Calculated properties

ZnAg7 intermetallic (space group Fm-3m) by SevenNet-0 (machine-learned potential) -> Voigt–Reuss–Hill shear modulus 14.49 GPa, Hill Young's modulus E_H 41.20 GPa, elastic stiffness c11 100.1 GPa, elastic stiffness c12 80.95 GPa, elastic stiffness c44 19.11 GPa, Poisson's ratio (Voigt–Reuss–Hill average) 0.421
BaAgSeF (space group P4/nmm) by SevenNet-0 (machine-learned potential) -> V/N 23.2 Å^3/atom
La6Al2NO (space group Fm-3m), biaxial ε_∥ = -2%, (110) plane by r2SCAN meta-GGA -> crystal density 6.028 g cm⁻³, avg. NN distance r_NN 2.693 Å, minimum first-shell distance around O 2.495 Å, longest O–X distance (X = first-shell neighbor) 2.545 Å, out-of-plane strain normal to (110) 1.386 %
Ca4Ni4Al intermetallic (space group C2/m), biaxial ε_∥ = -0.75%, (010) plane by HSE06 hybrid DFT -> V/N 20.4 Å^3/atom